First-principles data

amorphous In-Zn oxide (In:Zn = 5:1), O atom (bonded to 4 In; to 5 In without the defect; 3.53 Å from the defect) at an O vacancy holding one H (charge +1; as H on metal; the missing O was bonded to 3 In and 1 Zn; nearest metals In at 2.0 Å, Zn at 2.5 Å, In at 2.6 Å, In at 2.8 Å and In at 3.0 Å) by r²SCAN (remark: not checked against measurements; a learned potential made the glass; without the cell's charged background, about 0.2 eV higher per unit of positive charge; with the core hole its sign may differ) => initial-state contribution to the O 1s binding energy shift from the average over O atoms in the defect-free film 0.01 eV, defect-induced initial-state shift in the O 1s binding energy of the same atom 0.01 eV
gas-phase dissociative ionization e⁻ + SiMe3(vinyl) → SiMe2(vinyl) + CH3⁺ + 2 e⁻ by CCSD(T)//ωB97X-D3(BJ) (remark: not checked against measurements) => thermochemical threshold at 0 K 13.67 eV
gas-phase dissociative ionization e⁻ + OEt → C2H5⁺ + O + 2 e⁻, parent molecule: ethoxyl radical by ωB97M-V//ωB97X-D3(BJ) (remark: not checked against measurements; a structure keeps a stray imaginary mode) => thermochemical threshold at 0 K 12.02 eV
amorphous indium gallium zinc oxide with an atomic ratio of In:Ga:Zn = 1:3:6, Ga atom (neighbours O at 1.87, 1.88 and 1.97 Å; nearest metal Ga at 2.63 Å; 1.12 Å from the defect) with the most spin in its sphere at an O vacancy (charge +1; the missing O was bonded to 2 Ga and 1 Zn; nearest metals Ga at 1.1 Å, Ga at 2.1 Å, Zn at 2.4 Å, Zn at 3.1 Å and Zn at 3.6 Å) by LAK on r2SCAN geometries (remark: not checked against measurements; a learned potential made the glass; the isotropic part lacks core polarization; this form is never the stable one in HSE06) => isotropic ⁶⁹Ga hyperfine interaction A_iso 929 MHz, gallium-69 principal hyperfine value of least magnitude 862 MHz, principal ⁶⁹Ga HFCC (middle in magnitude) 868 MHz, largest-magnitude ⁶⁹Ga A-tensor principal component 1059 MHz
amorphous gallium-zinc oxide (5:1 Ga:Zn), Zn atom (bonded to 4 O at 1.89 to 2.24 Å), defect-free quenched configuration #1 by r²SCAN (remark: such values missed their lab check; a learned potential made the glass) => C_Q (e²qQ/h) of ⁶⁷Zn 36.2 MHz, electric field gradient asymmetry parameter 0.49
amorphous In-Ga-Zn oxide (In:Ga:Zn = 1:1:4), O atom (neighbours Zn at 1.91 Å (which has 4 O), Zn at 1.93 Å (4 O), Zn at 2.02 Å (3 O), Zn at 2.14 Å (3 O); 2.83 Å from the defect) at an O vacancy (charge 0; the missing O was bonded to 4 Zn; nearest metals Zn at 1.7 Å, Zn at 1.9 Å, Zn at 1.9 Å, Zn at 3.0 Å and In at 3.4 Å) by r²SCAN (remark: not checked against measurements; a learned potential made the glass; with the core hole its sign may differ) => initial-state contribution to the O 1s binding energy shift from the average over O atoms in the defect-free film -0.25 eV, defect-induced initial-state shift in the O 1s binding energy of the same atom -0.24 eV
TiCl4 adsorbate on a hydroxylated monoclinic HfO2(001) surface with a bridging OH coverage of 7.6 per nm², 0.95 intact molecules per nm² by r2SCAN+rVV10 => net Bader charge of the adsorbate -0.20 e, adsorption-induced vacuum level shift 0.79 eV
c-indium oxide, H_i-F_i associate, net charge 0 e by r²SCAN (remark: such values missed their lab check) => defect-induced change in the 1s binding energy of one oxygen atom 3.5 Å from the center of the defect (initial-state model, relative to the perfect crystal) -0.03 eV, defect-induced change in the 1s binding energy of one oxygen atom 3.6 Å from the center of the defect (initial-state model, relative to the perfect crystal) -0.01 eV, defect-induced change in the 1s binding energy of one oxygen atom 3.7 Å from the center of the defect (initial-state model, relative to the perfect crystal) 0.09 eV, defect-induced change in the 1s binding energy of one oxygen atom 3.9 Å from the center of the defect (initial-state model, relative to the perfect crystal) -0.29 eV, defect-induced change in the 1s binding energy of one oxygen atom 4.9 Å from the center of the defect (initial-state model, relative to the perfect crystal) 0.23 eV
H loss from cyclo[CH(CH2CH3)CH2CH2CH2CH2CH2]* to the surface, giving cyclo[C(CH2CH3)CH2CH2CH2CH2CH2]* + H*, on Mo(321) by harmonic transition-state theory on r2SCAN+rVV10//rev-vdW-DF2 (remark: the same calculation in rev-vdW-DF2 missed its lab check on barriers) => log10 of the rate constant of the forward reaction in s⁻¹ at 200 °C 5.8, log10 of the rate constant of the forward reaction in s⁻¹ at 300 °C 7.0, log10 of the rate constant of the forward reaction in s⁻¹ at 400 °C 7.9, 300 °C reverse rate constant per site at unit coverages, log10(k/s⁻¹) 0.7, log10 of the reactive sticking coefficient at 300 °C -0.2
N2H4/Rh(111) adsorption system by rev-vdW-DF2 (remark: this method missed its lab check) => adsorption energy E_ads (negative = bound) -1.56 eV, E_f (vs. NH3(g), H2(g)) 0.33 eV
substitutional Al at the Co site 3.0 Å below the Co/Si-terminated CoSi(100) surface by RPBE on rescaled rev-vdW-DF2 geometries (remark: the same calculation in rev-vdW-DF2 missed its lab check on pure metals; the clean slab may be magnetic) => E_sub (Al from Al(s), Co to FM Co(s)) 1.19 eV
α-alumina, Pb_Al, charge -1, atom: Pb with 6 O at 2.19 to 2.47 Å, part of the defect by HSE06 ΔSCF on r2SCAN geometries (remark: such values missed their lab check, which had only other elements; the frozen core may make Pb's shifts too large) => Pb 4f core-level shift with respect to Pb_Al in the +1 charge state -2.86 eV
substrate-free film of 10 cation layers cut parallel to (0001) from a wurtzite-type GaN crystal (P63mc), uncovered surfaces by r2SCAN+rVV10 (remark: not checked against measurements; the relaxation didn't fully converge) => ⟨M–N⟩ bond length of 3-coordinated N at the negative polar (P⁻) termination 1.87 Å, mean atoms-in-molecules (AIM) charge per N atom bonded to 3 cations at the negative (P−) polar face -1.39 e
a-SiC:H with 42 at.% H (modeled as Si40C44H60), reaction Si-C + H2O → Si-OH + H-C of one molecule with one Si-C bond, at one 1.9 Å bond picked as typical, with the attacked Si bonded to 4 C, and the leaving C to 2 H and 2 Si at angles of 106°, 108° and 109° to the bond, at the transition state by r2SCAN+rVV10 (remark: the glass is a bond-switching model) => QTAIM charge of the attacked Si center 2.66 e, leaving C Bader charge -1.15 e, net atomic charge of the molecule's O from Bader analysis -1.35 e, AIM charge on the hydrogen atom being transferred 0.40 e
an isolated pair of neutral Te and Re atoms, lowest electronic state found, relative to the separate atoms by scalar-relativistic CCSD(T) (remark: not checked against measurements; lacks spin-orbit coupling, which matters here) => V(r = 1.1 Å) 200.1 eV, V(r = 1.2 Å) 131.0 eV, V(r = 1.3 Å) 86.38 eV, V(r = 1.4 Å) 56.82 eV, V(r = 1.5 Å) 36.82 eV, V(r = 1.6 Å) 22.94 eV
gas-phase dissociative ionization e⁻ + TiCl3(OPh) → TiCl2(OPh)⁺ + Cl + 2 e⁻ by r2SCAN-D4//ωB97X-D3(BJ) (remark: not checked against measurements; a ground state's spin is unsure) => thermochemical threshold at 0 K 11.95 eV